Computed values

Sr2LaCu2GaO7 [Ima2, no. 46] by DFT-r2SCAN -> rate of change of the band gap with pressure 1.6 meV/GPa, calculated change in band gap per unit volumetric strain -0.20 eV, calculated rate of change of the minimum vertical gap with the natural logarithm of volume -0.87 eV, volume scaling exponent of the magnetic moment 0.20, hydrostatic bulk modulus 124 GPa
C8H12ClCu [P-1, no. 2] by r2SCAN+rVV10 -> rate of change of the band gap with pressure -11.8 meV/GPa, calculated change in band gap per unit volumetric strain 0.12 eV, calculated rate of change of the minimum vertical gap with the natural logarithm of volume 0.08 eV, hydrostatic bulk modulus 9.9 GPa